Calculations on a neutral Re vacancy defect (site 3 of 3) in Re₇B₃ (P6₃mc, #186) (40-atom cell) with r2SCAN yield an electronic density of states near the Fermi level (within about 0.4 eV) of 0.498 states/eV per atom.
With LDA, we obtain for WMoSi₄ (Imma, #74) an electronic density of states near the Fermi level (within about 0.4 eV) of 0.121 states/eV per atom.
With r²SCAN+rVV10, we obtain for a neutral Y vacancy defect in C14 Mg₂Y (36-atom cell) an electronic density of states near the Fermi level (within about 0.4 eV) of 0.945 states/eV per atom.
With PBEsol, we obtain for L12 PdPt₃ (remark: doubtful) an electronic density of states near the Fermi level (within about 0.4 eV) of 1.490 states/eV per atom.
Calculations on a substitutional Sb impurity at the Si site (next to 2 As and 2 P) in Be₂Si₂As₃P (Pm, #6) (1 in 8) with RPBE yield an electronic density of states near the Fermi level (within about 0.4 eV) of 0.103 states/eV per atom.
With PBE, we obtain for a substitutional Cl impurity at the O site in rutile vanadium(IV) oxide (P4₂/mnm, #136) (1 in 16) an electronic density of states near the Fermi level (within about 0.4 eV) of 0.480 states/eV per atom, a spin polarisation in the vicinity of the Fermi level of 70.99 %, a net magnetic moment of the simulation cell (spin only) of 7.011 μB and a largest on-site spin moment of 1.250 μB.
With PBE, we obtain for a neutral Hf antisite on the Ba site (site 2 of 2) in Ba₃HfPb₂O₉ (P4/mmm, #123) (30-atom cell) an electronic density of states near the Fermi level (within about 0.4 eV) of 0.110 states/eV per atom.
With PBE, we obtain for a neutral Al vacancy defect (4-fold site) in CaAl₂CGe (P3m1, #156) (30-atom cell) an electronic density of states near the Fermi level (within about 0.4 eV) of 0.173 states/eV per atom.
With rev-vdW-DF2, we obtain for SnGeCSi₉ (Cm, #8) an electronic density of states near the Fermi level (within about 0.4 eV) of 0.112 states/eV per atom.
With revPBE, we obtain for LaB₄C₂ (Amm2, #38) an electronic density of states near the Fermi level (within about 0.4 eV) of 0.197 states/eV per atom.
Calculations on a neutral Ta vacancy defect in θ-tantalum mononitride (36-atom cell) with r2SCAN yield an electronic density of states near the Fermi level (within about 0.4 eV) of 0.170 states/eV per atom.
Calculations on a substitutional Sb impurity at the Te site (next to 3 W) in WTiTe₄ (P-6m2, #187) (1 in 16) with LDA yield an electronic density of states near the Fermi level (within about 0.4 eV) of 0.583 states/eV per atom.
Calculations on a substitutional S impurity at the Br site in Ti₂PBr (P-6m2, #187) (25% S) with PW91+SOC (remark: doubtful: the average over energy may be far from the value at the Fermi level itself, and can even change the other way) yield an electronic density of states near the Fermi level (within about 0.4 eV) of 0.478 states/eV per atom.
With LDA, we obtain for VNiSi (P-62m) (remark: not the ground state) an electronic density of states near the Fermi level (within about 0.4 eV) of 1.008 states/eV per atom, a spin polarisation in the vicinity of the Fermi level of 8.94 % and a largest on-site spin moment of 0.437 μB.
With PBEsol, we obtain for Zn substituting for Co in CoNiSi4 (P4/mmm) (1 in 4) an electronic density of states near the Fermi level (within about 0.4 eV) of 0.260 states/eV per atom.
Calculations on GaAlNAs (P3m1, #156) with r2SCAN yield an electronic density of states near the Fermi level (within about 0.4 eV) of 0.078 states/eV per atom.
Calculations on NaLiTi₄O₈ (F-43m, #216) with PBEsol yield an electronic density of states near the Fermi level (within about 0.4 eV) of 0.330 states/eV per atom and a mixing enthalpy with respect to I41/amd LiTi₂O₄ and I41/amd NaTi₂O₄ of 7.469 meV atom⁻¹.
With r2SCAN, we obtain for a substitutional Sb impurity at the Zn site in CuZnSTe (R3m, #160) (25% Sb) an electronic density of states near the Fermi level (within about 0.4 eV) of 0.408 states/eV per atom.
With PBE, we obtain for Zr substituting for Ta in AlB2-type TaB2 (P6/mmm) (under +0.75% of biaxial strain in the (0001) plane, 1 in 8) an electronic density of states near the Fermi level (within about 0.4 eV) of 0.313 states/eV per atom.
With LDA, we obtain for a neutral Ge vacancy in Si2CGe (P3m1) (36-atom cell) an electronic density of states near the Fermi level (within about 0.4 eV) of 0.178 states/eV per atom.
Calculations on testibiopalladite (PdSbTe) with r2SCAN yield an electronic density of states near the Fermi level (within about 0.4 eV) of 0.426 states/eV per atom.
Calculations on CSi₂ (P-3m1, #164) with PBE yield an electronic density of states near the Fermi level (within about 0.4 eV) of 0.224 states/eV per atom.
Calculations on HfZrTi₂Se₈ (P2/m, #10) with LDA yield an electronic density of states near the Fermi level (within about 0.4 eV) of 0.262 states/eV per atom.
Calculations on a substitutional Se impurity at the P site in NbAsP (C2/m, #12) (1 in 12) with PBE yield an electronic density of states near the Fermi level (within about 0.4 eV) of 0.174 states/eV per atom.